Computed values

When CH2CHCCH* dissociation to CH2CHCC* + H* at the (111) surface of molybdenum is calculated with r2SCAN+rVV10//rev-vdW-DF2 (remark: the same calculation in rev-vdW-DF2 missed its lab check), the activation energy (E_a) relative to the adsorbed reactant state is 0.37 eV and the energy of the activated complex relative to the reactant in the gas phase is -4.15 eV.

When an O vacancy near the interface of SiO2 on Si(111) (2.5 Å into the amorphous SiO2 from interface 2, at a site bonded to 2 Si) is calculated with TASK (remark: one site in one model; a metastable level in HSE06; a lower state of another sort isn't counted; the same calculation in HSE06 missed its lab check), the defect level (+2/+1) above E_V of silicon is 0.25 eV.

We ran detailed balance with unit sticking on r2SCAN+rVV10//rev-vdW-DF2 on HN(CH3)2 adsorbed on Ir(111) (remark: the same calculation in rev-vdW-DF2 missed its lab check on binding energies) and found that its log10 of the desorption rate constant in s⁻¹ at 200 °C is -0.8, its log10 of the desorption rate constant in s⁻¹ at 300 °C is 2.3 and its log10 of the desorption rate constant in s⁻¹ at 400 °C is 4.5.

When the reaction HfCp2Me2 → C12H15Hf* + H* (by C-H scission; HfCp2Me2 = bis(cyclopentadienyl)dimethylhafnium) on bare C54-phase TiSi2(001) (supercell area 1.57 nm², p_gas = 10 Pa) is calculated with transition-state theory on optB88-vdW//r2SCAN+rVV10 (remark: r2SCAN+rVV10 missed its lab check on sticking probabilities; a lower, reacted state exists; assumes that the H is carried off; its electronic state is in doubt; other bonds change too; the slab has a lower form), the log10(r_net / s⁻¹) per site at 150 °C, competing reactions neglected is 4.1, the log10(r_net / s⁻¹) per site at 250 °C, competing reactions neglected is 4.1, the log10(r_net / s⁻¹) per site at 350 °C, competing reactions neglected is 4.0 and the log10(r_net / s⁻¹) per site at 450 °C, competing reactions neglected is 3.9.

We ran scalar-relativistic r2SCAN on a neutral Ge atom interacting with a neutral Mo atom in vacuum (lowest-energy spin-unrestricted solution found) (remark: spin-contaminated, so the true ground state's may differ) and found that its excess of α over β electrons at an interatomic distance of 2 Å is 4 and its excess of α over β electrons at an interatomic distance of 2.2 Å is 4.

We ran r2SCAN + a Boltzmann size-effect model on ditantalum nitride (Ta2N) (space group P-3m1, #164) ((11-20) surface orientation, in-plane transport direction orthogonal to [0001], no grain boundaries, purely diffuse surface scattering) (remark: not checked against measurements; its bulk resistivity comes from a calculation that missed its lab check) and found that its ρ_film (5 nm, 295 K) is 32.4 micro-ohm cm, its ρ_film (10 nm, 295 K) is 27.1 micro-ohm cm and its ρ_film (20 nm, 295 K) is 24.5 micro-ohm cm.

When the reaction Al(C2H5)2(Cp)* → Al(C2H5)2* + (Cp)* on Al/Ir-terminated IrAl(110) is calculated with harmonic transition-state theory on rev-vdW-DF2 (remark: this method missed its lab check on barriers), the log10 of the forward rate coefficient in s⁻¹ at 200 °C is 6.7, the log10 of the forward rate coefficient in s⁻¹ at 300 °C is 8.2, the log10 of the forward rate coefficient in s⁻¹ at 400 °C is 9.2, the lg(k_rev/s⁻¹) at 300 °C, site-normalised, unit coverages is 8.8 and the log10 of the probability of reaction per surface impingement from the gas at 300 °C is 0.0.

When Gd–Ce co-doped polar o-phase Hf0.5Zr0.5O2 (Pca2_1) with Gd on 12.5% and Ce on 6.25% of cation sites, compensated by vacancies on 3.12% of O sites (zero stress, one Hf13Zr13Gd4Ce2O62 SQS supercell, coherent switching, oxygen moving across the cation planes, Pbcm pathway) is calculated with r2SCAN+rVV10 (remark: the polar phase is strongly distorted; a more distorted form of the stress-free polar phase is lower), the mean anion–cation relative displacement is 0.852 angstrom and the path-averaged effective charge of an anion is -1.98 e.

When the gas-phase dissociative ionization e⁻ + AlH2(OEt) → AlH2 + OEt⁺ (rearranged) + 2 e⁻ is calculated with PBE0-D3(BJ)//ωB97X-D3(BJ) (remark: not checked against measurements), the minimum energy thermochemically required for the reaction at 0 K is 11.03 eV.

We ran r2SCAN+rVV10 on Zr (single atom) / free-standing pristine 1L 1T-TiS2 (transition state for permeation through the layer) (remark: the spin state depends on the k-mesh) and found that its Hirshfeld magnetic moment of Zr is 0.07 Bohr magnetons and its total magnetic moment is 0.02 Bohr magnetons.

When the step in which adsorbed CH3C(C)C(CH2)CH3 and adsorbed O react to give adsorbed CH3C(CH2)C(C)CH2 and adsorbed OH on Ru(10-15) is calculated with optB88-vdW//rev-vdW-DF2 (remark: the same calculation in rev-vdW-DF2 missed its lab check), the transition-state energy relative to the separately adsorbed reactants is 1.30 eV.

When Al_Ag in silver (Ag) is calculated with DFT (r2SCAN) (remark: the same calculation in PBEsol missed its lab check), the defect relaxation volume is -2.5 Å3, the formation energy sensitivity to equibiaxial tensile strain in the (111) plane, ∂E_form/∂ε is 17 meV/% and the dE_f/dε (uniaxial stress ∥ [100], tensile ε > 0) is 2 meV/%.

We ran PBE0-D3(BJ)//ωB97X-D3(BJ) on the gas-phase ion-pair formation e⁻ + AlMe2(NMe3) → AlMe2⁻ + NMe3⁺ + e⁻ (remark: not checked against measurements) and found that its minimum energy thermochemically required for the reaction at 0 K is 7.78 eV.

When near-interfacial V_O in an amorphous HfO2/InGaZnO4 bilayer, both layers amorphous (2.4 Å from interface 1 on the amorphous InGaZnO4 side) is calculated with hybrid DFT (HSE06) (remark: one site in one model; one charge is only metastable; the glass itself may hold the carrier; includes a wider rearrangement of the stack; a lower structure may be missing; this method missed its lab check), the (+2/+1) charge transition level above the a-InGaZnO4 VBM is 3.58 eV and the (+2/0) charge transition level above the a-InGaZnO4 VBM is 2.98 eV.

When a Cl atom (bonded to In; accepting an H bond from O; one of 3 alike) of intact adsorbed InCl3 on α-cristobalite SiO2(101) with 4.9 Q³ silanols/nm² (0.61 nm⁻² coverage) is calculated with r2SCAN on r2SCAN+rVV10 geometries, the ground-state partial charge on Cl from Bader analysis is -0.58 e, the Bader atomic charge q(Cl) in the core-hole final state, hole charge counted is 0.11 e, the adsorbate Bader electron gain in the core-hole state (overstates charge transfer) is 0.09 and the peak-to-peak variation of the initial-state chlorine 2p3/2 shift among like atoms is 0.35 eV.

When a surface Ni atom (bonded to 6 Al and 4 Ni, and to Cl of the adsorbate; 0.2 Å below the adsorbate-free surface's top heavy atom; one of 2 alike) beside reacted GeCl4 (split into Cl3Ge (on Al and Ni) and Cl (on Al and Ni)) on bare NiAl(110) (coverage 1.08 per nm²) is calculated with r2SCAN on r2SCAN+rVV10 geometries (remark: other products may be lower), the ground-state partial charge on Ni from Bader analysis is -1.41 e, the Bader atomic charge q(Ni) in the core-hole final state, hole charge counted is -0.63 e and the peak-to-peak variation of the initial-state nickel 2p3/2 shift among like atoms is 0.05 eV.

We ran DFT (LDA) on polar orthorhombic (Pca21) HfO2 with Ti on 6.25% of the cation sites ((111) film at +3% biaxial strain, one quasi-random Hf30Ti2O64 cell, single domain, axis 1 the long one and 3 along the polarization as counted from fluorite) (remark: not checked against measurements; linear only in small strains) and found that its stiffness tensor element c11 is 237 GPa, its stiffness tensor element c22 is 362 GPa, its stiffness tensor element c33 is 372 GPa, its stiffness tensor element c23 is 101 GPa, its stiffness tensor element c13 is 53 GPa and its stiffness tensor element c12 is 68 GPa.

When the 180° ferroelectric domain wall parallel to (010) in the polar orthorhombic (Pca2_1) phase of Hf0.375Zr0.625O2 (no phase flip of the tetragonal pattern, polar layers coincident across the wall, a single random decoration of 216 lattice sites) is calculated with HSE06 on r2SCAN+rVV10 geometries (remark: not checked against measurements), the γ_DW is 294 mJ/m² and the mean barrier for the wall to move one step, held flat (with oxygen staying in its cation tetrahedron) is 34 mJ/m².

We ran DFT-PBEsol on the Ni adatom on Si-terminated fluorite NiSi2(311) (most stable termination, unreconstructed) (remark: the same calculation in r2SCAN missed its lab check on pure metals' adatoms; its lowest form is Ni on Si's site plus Si adatom; a lower path may exist; a lower form of the defect may exist; this ideal face wouldn't be stable in equilibrium) and found that its E_m∥, migration barrier in the [0-11] direction is 0.76 eV, its migration energy in the [0-11] direction referenced to the lowest metastable state on the path is 0.74 eV, its E‡ for migration parallel to [0-11], relative to the unreconstructed defect configuration is 0.72 eV, its hopping barrier across [0-11] is 1.69 eV and its E_m across [0-11] (from the lowest metastable state on the path) is 1.64 eV.

We ran LAK on r2SCAN geometries on an O atom (neighbours In at 2.04 Å (which has 4 O), In at 2.13 Å (5 O), In at 2.18 Å (6 O); 3.41 Å from the defect) at an O vacancy (charge +1; the missing O was bonded to 3 In; nearest metals In at 2.1 Å, In at 2.3 Å, In at 2.5 Å, Ga at 3.2 Å and Zn at 3.6 Å) in low-density amorphous InGaZnO4 (4.75 g/cm³) (remark: not checked against measurements; a learned potential made the glass; it may ionize in a larger cell; this form is never the stable one in HSE06) and found that its one-third of the trace of the ¹⁷O hyperfine tensor is -53.5 MHz, its ¹⁷O hyperfine coupling A_xx (smallest-magnitude principal value) is -49.2 MHz, its intermediate-magnitude ¹⁷O A-tensor principal component is -49.4 MHz and its principal ¹⁷O hyperfine coupling constant of largest magnitude is -62.0 MHz.

When Si_N in aluminum nitride (AlN) (lowest-energy structure taken separately for each charge) is calculated with hybrid DFT (HSE06) (remark: not checked against measurements), the thermodynamic transition level ε(0/-1) relative to the valence band maximum at a hydrostatic volumetric strain of -1.5% is 2.941 eV, the thermodynamic transition level ε(0/-1) relative to the valence band maximum at a hydrostatic volumetric strain of +1.5% is 2.874 eV, the ε(0/-1) − E_VBM at -2% biaxial (001) strain is 3.271 eV, the ε(0/-1) − E_VBM at +2% biaxial (001) strain is 2.733 eV, the Fermi level above E_V at which the stable charge state changes between 0 and -1, for the lowest-energy defect orientation at -1% strain under uniaxial stress along [100] is 3.027 eV and the Fermi level above E_V at which the stable charge state changes between 0 and -1, for the lowest-energy defect orientation at +1% strain under uniaxial stress along [100] is 2.882 eV.

We ran r2SCAN on HSE06 geometries on the H_i-C_Al associate in α-alumina (charge +1, spin 1/2, about C1 symmetry, nucleus: Al with 6 O at 1.76 to 2.17 Å, 3.14 Å from the atom with the most spin) (remark: this charge is never the stable one; the isotropic part lacks core polarization) and found that its ²⁷Al isotropic hyperfine coupling constant is 14.7 MHz and its ²⁷Al anisotropic hyperfine constant b (A∥ = a + 2b) is 1.44 MHz.

We ran r2SCAN+rVV10//rev-vdW-DF2 on the reaction Ta(N(CH3)2)* → Ta* + N(CH3)2* on N-terminated ε-TaN(10-11) (remark: the same calculation in rev-vdW-DF2 missed its lab check) and found that its activation energy (E_a) relative to the adsorbed reactant state is 1.11 eV.

When a surface Zr atom (bonded to 6 O, and to S of the adsorbate; 1.1 Å below the adsorbate-free surface's top heavy atom) beside intact adsorbed EtSH on bare (-111) surface of monoclinic ZrO2 (0.75 nm⁻² coverage) is calculated with PBEsol ΔSCF on r2SCAN+rVV10 geometries (remark: its lab check passed, but had no case like this; less sure for a transition metal in a compound), the Zr 3d5/2 binding energy shift relative to the substrate peak is 0.07 eV.